First-principles data

With r2SCAN meta-GGA, we obtain for a Si vacancy with added 3 H near the interface of SiO2 on the polar faces of 4H-SiC (0.7 Å into the 4H-SiC from interface 1, the Si face, (0001), of 4H-SiC against SiO2) (remark: one site in one model; the defect moves or rebonds away from this site; includes a wider rearrangement of the stack; not checked against measurements) a passivation reaction energy (negative if exothermic) exchanging atoms with H2 molecules (Fermi level at mid-gap of 4H-SiC) of -4.20 eV. Calculations on an N vacancy with added H near the interface of Al2SiO5 on GaN(0001) (0.8 Å into the GaN from interface 2, the N face, (000-1), of GaN against Al2SiO5) with HSE06 hybrid DFT (remark: one site in one model; includes a wider rearrangement of the stack; the passivant doesn't stay bonded at the defect; its depth differs with its charge; not checked against measurements) yield a passivation reaction energy (negative if exothermic) exchanging atoms with H2 molecules (Fermi level at mid-gap of GaN) of -0.57 eV.